DFT results

Q: What does r2SCAN+rVV10 shifted to the HSE06 gap give for Cl6 Cs1 Na1 Th1 (space group P-31c)?
A: The threshold energy for direct absorption of 1 per micrometer is 6.91 eV, the computed absorption onset energy minus bandgap is 0.11 eV, the threshold energy for direct absorption of 10 per micrometer is 6.99 eV, the direct contribution to the absorption coefficient at 589 nm is 0.00 per μm and the maximum theoretical PV efficiency for a 0.5-micrometer-thick absorber (direct absorption only) is 0.0 %.

Task: estimate the HSE06 hybrid DFT result for AgGaCl4 (space group I-4).
Answer: computed lowest direct bandgap 4.80 eV and computed Eg^SOC 4.71 eV

Q: What does r2SCAN+SOC give for At1 Cl5 Rb6 (space group C2/m)?
A: The spin-orbit-induced spin splitting in the valence band is 0.00 meV, the coefficient α of the SOC-induced valence-band spin splitting is 0.00 eV Å, the conduction-band spin splitting is 0.00 meV and the spin-splitting coefficient αCB is 0.00 eV Å.

Task: estimate the r2SCAN+rVV10 result for ordered Hg0.5Zn0.5Te (space group Pna21).
Answer: C44 15.0 GPa, C55 14.9 GPa and C66 17.3 GPa